First-principles data

| formula | space group | functional | volume [Å³/atom] |
|---|---|---|---|
| AgPdO₂ | Pmna, orthorhombic | HSE06 | 13.4 |